DFT results

BGGS (No. 1) by r2SCAN => theoretical density 3.80 g/cm^3, signed distance to the hull of all other phases (positive above) -9 meV atom⁻¹, cohesive energy 4.04 eV/atom; vs experiment: BaGa2GeS6 (trigonal, R3): density = 3.902 g/cm³ (X-ray density)
AuPrTe2 (No. 57) by r2SCAN+rVV10 => theoretical density 8.57 g/cm^3, signed distance to the hull of all other phases (positive above) 25 meV atom⁻¹
ordered Cd0.8Zn0.2Te (No. 160) by r2SCAN+rVV10 => theoretical density 5.75 g/cm^3, signed distance to the hull of all other phases (positive above) 14 meV atom⁻¹, cohesive energy 2.46 eV/atom
Rh7Ni6 (No. 166) by r2SCAN => theoretical density 9.93 g/cm^3, signed distance to the hull of all other phases (positive above) 395 meV atom⁻¹, cohesive energy 4.68 eV/atom, density of states at the Fermi energy 1.18 per eV per atom
SnLa3O (No. 221) by r2SCAN => theoretical density 7.07 g/cm^3, signed distance to the hull of all other phases (positive above) -1 meV atom⁻¹, cohesive energy 5.26 eV/atom, density of states at the Fermi energy 0.91 per eV per atom
CrB-type NiPr by r2SCAN => theoretical density 7.48 g/cm^3, signed distance to the hull of all other phases (positive above) -13 meV atom⁻¹, density of states at the Fermi energy 0.77 per eV per atom
layered monoclinic germanium diselenide by r2SCAN+rVV10 => theoretical density 4.34 g/cm^3, signed distance to the hull of all other phases (positive above) 9 meV atom⁻¹, cohesive energy 3.45 eV/atom; vs experiment: density = 4.39 g/cm³ (layered, α-GeS2 type); GeSe2 (phase not stated): cohesive energy = 3.14 eV per atom (heats of formation)
ilmenite-type magnesium metagermanate (No. 148) by r2SCAN => theoretical density 4.96 g/cm^3, signed distance to the hull of all other phases (positive above) 9 meV atom⁻¹, cohesive energy 5.16 eV/atom; vs experiment: density = 4.97 g/cm³ (ilmenite)
Sc2SbS (No. 62) by r2SCAN => theoretical density 4.58 g/cm^3, signed distance to the hull of all other phases (positive above) -9 meV atom⁻¹, cohesive energy 5.02 eV/atom, density of states at the Fermi energy 0.36 per eV per atom
SnSc2Te4 (No. 166) by r2SCAN+rVV10 => theoretical density 5.55 g/cm^3, signed distance to the hull of all other phases (positive above) 72 meV atom⁻¹, cohesive energy 4.17 eV/atom
Li2BiCo3O8 (R-3m) by r2SCAN+U => theoretical density 6.17 g/cm^3, signed distance to the hull of all other phases (positive above) 22 meV atom⁻¹
AlRh3Y2 (No. 166) by r2SCAN => theoretical density 8.00 g/cm^3, signed distance to the hull of all other phases (positive above) 24 meV atom⁻¹, cohesive energy 5.64 eV/atom, density of states at the Fermi energy 0.42 per eV per atom
Ni5Ge (No. 123) by r2SCAN => theoretical density 9.30 g/cm^3, signed distance to the hull of all other phases (positive above) 29 meV atom⁻¹, cohesive energy 4.66 eV/atom, density of states at the Fermi energy 0.93 per eV per atom
Al2Pd3 (No. 139) by r2SCAN => theoretical density 8.67 g/cm^3, signed distance to the hull of all other phases (positive above) 18 meV atom⁻¹, cohesive energy 4.75 eV/atom, density of states at the Fermi energy 0.30 per eV per atom
V2PdO6 (No. 15) by r2SCAN+U => theoretical density 4.03 g/cm^3, signed distance to the hull of all other phases (positive above) 24 meV atom⁻¹
In2Bi2Se5 (No. 156) by r2SCAN+rVV10 => theoretical density 6.56 g/cm^3, signed distance to the hull of all other phases (positive above) 13 meV atom⁻¹, cohesive energy 3.19 eV/atom
Ge2Se3 (No. 62) by r2SCAN+rVV10 => theoretical density 5.36 g/cm^3, signed distance to the hull of all other phases (positive above) 94 meV atom⁻¹, cohesive energy 3.43 eV/atom, density of states at the Fermi energy 0.02 per eV per atom
Sr2Mn2O5 (Pbam) by r2SCAN+U => theoretical density 5.35 g/cm^3, signed distance to the hull of all other phases (positive above) -20 meV atom⁻¹
cubic Laves phase Cr2Hf by r2SCAN+rVV10 => theoretical density 10.78 g/cm^3, signed distance to the hull of all other phases (positive above) 79 meV atom⁻¹, cohesive energy 4.65 eV/atom, density of states at the Fermi energy 0.49 per eV per atom; vs experiment: Cr2Hf (C14, P63/mmc): density = 10.2 g/cm³
SnIn2MgN4 (No. 121) by r2SCAN => theoretical density 6.02 g/cm^3, signed distance to the hull of all other phases (positive above) 19 meV atom⁻¹, cohesive energy 3.90 eV/atom
ScLaS3 (No. 62) by r2SCAN => theoretical density 4.07 g/cm^3, signed distance to the hull of all other phases (positive above) -25 meV atom⁻¹, cohesive energy 5.76 eV/atom
Ti3PdC2 (P63/mmc) by r2SCAN => theoretical density 6.24 g/cm^3, signed distance to the hull of all other phases (positive above) 25 meV atom⁻¹, cohesive energy 6.43 eV/atom, density of states at the Fermi energy 0.73 per eV per atom
Ag2BeSnTe4 (I-4) by r2SCAN => theoretical density 5.84 g/cm^3, signed distance to the hull of all other phases (positive above) -4 meV atom⁻¹, cohesive energy 2.98 eV/atom
GaPd2Ba (No. 59) by r2SCAN+rVV10 => theoretical density 7.52 g/cm^3, signed distance to the hull of all other phases (positive above) 8 meV atom⁻¹, cohesive energy 4.25 eV/atom, density of states at the Fermi energy 0.32 per eV per atom
BiHSe2O6 (No. 9) by r2SCAN+D4 => theoretical density 5.36 g/cm^3, signed distance to the hull of all other phases (positive above) 6 meV atom⁻¹
Sn2CuBa (No. 63) by r2SCAN+rVV10 => theoretical density 6.77 g/cm^3, signed distance to the hull of all other phases (positive above) 18 meV atom⁻¹, cohesive energy 3.85 eV/atom, density of states at the Fermi energy 0.43 per eV per atom
CuCdAlS3 (C2221) by r2SCAN => theoretical density 4.04 g/cm^3, signed distance to the hull of all other phases (positive above) 21 meV atom⁻¹, cohesive energy 3.80 eV/atom
tricalcium disilicate (No. 46) by r2SCAN => theoretical density 3.00 g/cm^3, signed distance to the hull of all other phases (positive above) 1 meV atom⁻¹, cohesive energy 6.26 eV/atom; vs experiment: density = 2.99 g/cm³ (kilchoanite, specific gravity)
Ga4ZnCu (No. 140) by r2SCAN => theoretical density 7.06 g/cm^3, signed distance to the hull of all other phases (positive above) 40 meV atom⁻¹, cohesive energy 2.80 eV/atom, density of states at the Fermi energy 0.24 per eV per atom
eta6-Cu5Sn4 (C2) by MS2 => theoretical density 8.37 g/cm^3, density of states at the Fermi energy 0.33 per eV per atom
Sc4O (No. 141) by r2SCAN+rVV10 => theoretical density 3.38 g/cm^3, signed distance to the hull of all other phases (positive above) 76 meV atom⁻¹, cohesive energy 5.18 eV/atom, density of states at the Fermi energy 0.50 per eV per atom
wurtzite MgS (P63mc) by r2SCAN => theoretical density 2.07 g/cm^3, signed distance to the hull of all other phases (positive above) 20 meV atom⁻¹, cohesive energy 3.98 eV/atom; vs experiment: MgS (Fm-3m): cohesive energy = 4 eV per atom (from formation heats); MgS (cubic, Fm-3m): density = 2.68 g/cm³ (theoretical density)